Relaxed structures from a DFT study of the reaction O-Mn(iPr-amd)* + NH3 → O-Mn(NH2)* + HiPr-amd (co-reactant's ligand exchange; following O-H* + Mn(iPr-amd)2 → O-Mn(iPr-amd)* + HiPr-amd; the grafted Mn is bonded to one O and one OH of the surface; iPr-amd = N,N'-diisopropylacetamidinato) on α-cristobalite SiO2(101) with 4.9 single silanols per nm²

They can include metastable forms and reference structures, such as a clean host or a free molecule. Learned potentials proposed many of the starting structures, and made any amorphous part.

A slab (H17MnNO64Si32, net moment 5 μB), relaxed in r2SCAN+rVV10 with the first 40 atoms held:
115
Lattice="12.8567 0 0 -2.0524 12.6918 0 0 0 27.5" pbc="T T F"
H 7.08 2.814 6
H 3.353 5.987 6
H -0.375 9.16 6
H 8.755 12.333 6
H 1.73 0.184 6.474
H 10.859 3.357 6.474
H 7.132 6.53 6.474
H 3.405 9.703 6.474
O 5.86 1.102 7.332
O 2.133 4.275 7.332
O 11.262 7.448 7.332
O 7.535 10.621 7.332
Si 6.589 2.542 7.355
Si 2.862 5.715 7.355
Si -0.866 8.888 7.355
Si 8.264 12.061 7.355
Si 2.254 0.294 7.843
O 9.266 0.518 7.774
Si 11.383 3.467 7.843
O 5.539 3.691 7.774
Si 7.656 6.64 7.843
O 1.812 6.864 7.774
Si 3.929 9.813 7.843
O 10.942 10.037 7.774
O 0 2.816 7.898
O 9.129 5.989 7.898
O 5.402 9.162 7.898
O 1.675 12.335 7.898
Si 5.232 0.017 8.345
O 2.383 1.84 8.29
Si 1.505 3.19 8.345
O 11.512 5.013 8.29
Si 10.634 6.363 8.345
O 7.785 8.186 8.29
Si 6.907 9.536 8.345
O 4.058 11.358 8.29
O 7.806 2.577 8.414
O 4.078 5.75 8.414
O 0.351 8.923 8.414
O 9.48 12.096 8.414
Si 9.106 1.718 8.857
O 10.407 2.676 8.862
Si 5.378 4.892 8.855
O 6.679 5.849 8.865
Si 1.65 8.071 8.853
O 2.958 9.015 8.866
Si 10.774 11.237 8.851
O -0.775 12.187 8.865
O 5.26 0.626 9.836
O 1.532 3.826 9.827
O 10.661 7.006 9.823
O 6.946 10.171 9.819
O 10.526 10.657 10.336
O 8.928 1.154 10.358
O 5.185 4.344 10.365
O 1.445 7.547 10.373
O 0.107 2.137 11.245
O 9.202 5.328 11.218
Si 4.618 0.393 11.297
Si 0.877 3.561 11.274
Si 9.981 6.746 11.257
O 5.456 8.551 11.254
Si 6.255 9.976 11.254
O 1.732 11.692 11.296
O 5.259 11.199 11.535
O 3.613 1.628 11.593
O -0.142 4.771 11.614
O 8.953 7.943 11.595
Si 9.395 1.354 11.899
Si 5.653 4.539 11.904
Si 1.895 7.736 11.913
Si 11.043 10.828 11.86
O -0.343 10.18 11.993
O 10.876 0.755 12.134
O 7.13 3.952 12.149
O 3.373 7.121 12.147
O 9.508 2.925 12.275
O 5.751 6.116 12.292
Si 4.921 7.486 12.342
O -1.675 12.388 12.261
O 5.768 0.41 12.423
Si 12.429 1.093 12.377
O 2.036 3.587 12.402
Si 8.684 4.305 12.373
O 11.139 6.753 12.389
O 2.04 9.285 12.387
O 7.415 9.954 12.379
Si 1.145 10.669 12.411
Si 8.72 9.071 12.736
O 8.353 0.579 12.846
Si 3.361 2.722 12.757
Si -0.396 5.896 12.75
O 0.859 6.92 12.85
O 10.011 10.04 12.833
Si 5.049 12.232 12.799
O 4.608 3.755 12.855
O -0.186 1.774 13.839
O 8.911 5.021 13.823
O 5.091 8.205 13.838
O 1.257 11.339 13.864
H 6.018 8.326 14.11
O 8.323 8.339 14.141
O 4.878 11.401 14.134
H 0.719 1.72 14.177
O 3.027 1.972 14.161
H 9.809 4.966 14.177
O -0.731 5.18 14.174
H 3.359 1.071 14.27
H -0.379 4.294 14.317
H 8.657 7.445 14.28
Mn 3.799 9.911 14.576
H 1.458 10.646 14.647
H 1.659 8.685 15.47
N 2.122 9.583 15.556
H 2.055 9.844 16.533

A slab (H17MnNO64Si32, net moment 5 μB), relaxed in r2SCAN+rVV10 with the first 40 atoms held:
115
Lattice="12.8567 0 0 -2.0524 12.6918 0 0 0 27.5" pbc="T T F"
H 7.08 2.814 6
H 3.353 5.987 6
H -0.375 9.16 6
H 8.755 12.333 6
H 1.73 0.184 6.474
H 10.859 3.357 6.474
H 7.132 6.53 6.474
H 3.405 9.703 6.474
O 5.86 1.102 7.332
O 2.133 4.275 7.332
O 11.262 7.448 7.332
O 7.535 10.621 7.332
Si 6.589 2.542 7.355
Si 2.862 5.715 7.355
Si -0.866 8.888 7.355
Si 8.264 12.061 7.355
Si 2.254 0.294 7.843
O 9.266 0.518 7.774
Si 11.383 3.467 7.843
O 5.539 3.691 7.774
Si 7.656 6.64 7.843
O 1.812 6.864 7.774
Si 3.929 9.813 7.843
O 10.942 10.037 7.774
O 0 2.816 7.898
O 9.129 5.989 7.898
O 5.402 9.162 7.898
O 1.675 12.335 7.898
Si 5.232 0.017 8.345
O 2.383 1.84 8.29
Si 1.505 3.19 8.345
O 11.512 5.013 8.29
Si 10.634 6.363 8.345
O 7.785 8.186 8.29
Si 6.907 9.536 8.345
O 4.058 11.358 8.29
O 7.806 2.577 8.414
O 4.078 5.75 8.414
O 0.351 8.923 8.414
O 9.48 12.096 8.414
Si 10.784 11.24 8.85
Si 9.106 1.722 8.854
O 10.408 2.676 8.862
Si 5.376 4.891 8.855
O 6.68 5.846 8.863
Si 1.646 8.063 8.852
O 2.952 9.016 8.864
O -0.775 12.198 8.863
O 5.247 0.646 9.829
O 1.524 3.838 9.82
O 10.653 7.018 9.817
O 6.942 10.128 9.855
O 5.181 4.307 10.347
O 1.401 7.489 10.34
O 8.927 1.166 10.358
O 10.613 10.669 10.352
O 0.026 2.199 11.221
O 9.142 5.381 11.208
Si 9.956 6.779 11.243
O 1.715 11.685 11.246
Si 4.57 0.405 11.269
Si 0.833 3.604 11.251
O 5.372 8.549 11.281
Si 6.209 9.927 11.278
O 3.55 1.621 11.586
O -0.183 4.816 11.574
O 8.947 8.004 11.564
O 5.287 11.212 11.587
Si 9.364 1.408 11.9
Si 5.626 4.551 11.887
Si 1.896 7.678 11.871
Si 11.053 10.916 11.891
O 3.346 7.022 12.059
O 10.832 0.795 12.186
O 7.1 3.944 12.155
O 5.735 6.113 12.242
O 2.02 9.247 12.247
O -0.349 10.3 12.212
O -1.696 12.484 12.249
O 9.494 2.983 12.255
O 5.709 0.417 12.411
Si 12.384 1.17 12.376
O 1.982 3.601 12.389
Si 8.64 4.347 12.361
O 11.099 6.783 12.385
Si 4.866 7.475 12.424
Si 1.22 10.64 12.391
O 7.325 9.867 12.496
Si 3.314 2.745 12.73
Si -0.431 5.923 12.733
Si 8.745 9.092 12.738
O 8.295 0.661 12.842
O 4.574 3.75 12.827
O 0.829 6.926 12.837
O 9.939 10.174 12.808
Si 5.011 12.289 12.797
O -0.208 1.86 13.833
O 8.875 5.075 13.81
O 5.04 8.083 13.876
O 1.505 11.308 13.854
H 0.713 1.84 14.131
O 2.96 2.016 14.148
H 9.79 5.057 14.127
O -0.788 5.173 14.137
H 8.578 7.371 14.147
H 2.438 11.339 14.112
O 8.657 8.335 14.186
O 4.805 11.527 14.178
H 3.353 1.15 14.303
H -0.452 4.277 14.253
Mn 5.566 9.795 14.517
H 7.719 9.061 15.779
N 6.871 9.436 16.214
H 6.507 8.709 16.822
H 7.134 10.22 16.801
